{"compound": "Ti2V6C4As3P", "space_group": "Cm", "method": "HSE06", "remark": "doubtful: it includes the strain energy of another functional's geometry", "enthalpy of mixing ΔH_mix from the P3m1 end members TiV3C2P2 and TiV3C2As2 [meV/atom]": 6.254}
{"compound": "monoclinic TiV3C2AsP", "space_group": "Cm", "method": "r²SCAN", "enthalpy of mixing ΔH_mix from the P3m1 end members TiV3C2P2 and TiV3C2As2 [meV/atom]": 6.905}